{"compound": "monoclinic ordered Ga₀.₅Al₀.₅N", "space_group": "Pm, #6", "system": "+2.4% biaxial strain in (010), no Poisson relaxation", "method": "PET-MAD-S 1.6 (machine-learned potential)", "E_strained − E_unstrained [meV/atom]": 17.61, "average in-plane normal stress (+ tensile, − compressive) [GPa]": 10.35}
{"compound": "Ga4Se3S", "space_group": "P3m1", "method": "rSCAN", "remark": "doubtful: it includes the strain energy of another functional's geometry", "E_form [eV/atom]": -0.7}
{"compound": "Cr2AgTe4", "space_group": "Fd-3m", "system": "-1% biaxial strain in the (001) plane", "method": "PBEsol", "net spin moment [μ_B/atom]": 0.8}
{"compound": "hexagonal FeSbSe₄", "space_group": "P6̄m2, #187", "method": "LDA", "remark": "doubtful: it includes the strain energy of another functional's geometry", "E_form [eV/atom]": 0.0}
{"compound": "orthorhombic LuAP", "space_group": "Imma, #74", "system": "shear strain of +4.5% between the [100] and [010] directions", "method": "r2SCAN", "mean distance to the closest neighbouring atom [Å]": 1.940, "shortest O nearest-neighbour distance [Å]": 1.866, "d_max from O to its first coordination shell [Å]": 1.918}
{"compound": "Al2CS", "space_group": "R3m", "method": "PBEsol", "reciprocal of the direction-averaged inverse hole effective mass [m_0]": 0.490, "Voigt–Reuss–Hill shear modulus [GPa]": 60.43, "Hill-averaged Young's modulus [GPa]": 149.9, "C11 [GPa]": 222.6, "C12 [GPa]": 64.54}
{"compound": "CuAu-ordered CuInS2", "space_group": "P-4m2", "system": "+2% uniaxial strain along [100]", "method": "PBE", "E_strained − E_unstrained [meV/atom]": 1.643}
{"compound": "orthorhombic Ta₂NbN₃", "space_group": "Ima2, #46", "method": "r²SCAN+rVV10", "near-Fermi-level density of states (DOS, window half-width ≈ 0.4 eV) [states/eV per atom]": 0.098}